{"compound": "amorphous SiOC (9 at.% C, no H, modeled as Si₄₂C₁₀O₆₄)", "system": "one CH4 molecule, single-cell bottleneck in a ring containing 9 silicon and 9 oxygen atoms, center-to-nearest-atom distance 2.44 Å in the pristine glass, closest approach 2.21 Å between H and O, evaluated at the transition state", "method": "r²SCAN+rVV10", "remark": "the glass is a bond-switching model", "harmonic wavenumber ν̃ of the 7th highest guest mode in a rigid glass matrix [cm-1]": 1360, "harmonic wavenumber ν̃ of the 8th highest guest mode in a rigid glass matrix [cm-1]": 1350, "harmonic wavenumber ν̃ of the 9th highest guest mode in a rigid glass matrix [cm-1]": 1320, "harmonic wavenumber ν̃ of the 10th highest guest mode in a rigid glass matrix [cm-1]": 550, "harmonic wavenumber ν̃ of the 11th highest guest mode in a rigid glass matrix [cm-1]": 340, "harmonic wavenumber ν̃ of the 12th highest guest mode in a rigid glass matrix [cm-1]": 340}